Cr2TeO6 in P21212 by r2SCAN+U -> formation energy from the elements -1.86 eV per atom